Simulation summary

r2SCAN gives HfNb3Cr8 (space group P3m1) an incompressibility of 214 GPa. r2SCAN+U+rVV10 gives FeB3F12 (space group #176) a magnetic moment of 0.0 μ_B/atom.